Iron-site cobalt (next to 4 Fe and 8 Ni) in Fe-Ni compound Fe<sub>5</sub>Ni<sub>4</sub> (I4/mmm) (1 in 15) was studied in r2SCAN, where its cell parameter a equals 7.481 Å, its lattice parameter c equals 3.631 Å, its average distance from the impurity site to the 12 nearest atoms equals 2.494 Å and its per-atom volume change ΔV/V<sub>0</sub> equals -0.261 %.
Within HSE06, silver-site cadmium (site 3 of 3) in Ag-Cu compound Ag<sub>3</sub>Cu (P4/nmm) (1 in 24) is found to have a density of electronic states g(E) within roughly 0.4 eV on either side of the Fermi level of 0.254 states/eV per atom.
F<sub>6</sub>GeLi<sub>2</sub> (001) (P4<sub>2</sub>/mnm) (8.8 Å film) was studied in GW (G0W0@r2SCAN) (remark: doubtful), where its computed band gap equals 11.54 eV.
Within r2SCAN, zirconium-site niobium in scandium zirconium fluoride ScZrF<sub>6</sub> (Fm-3m) (1 in 4) is found to have a substitution energy E<sub>sub</sub> of 3.32 eV.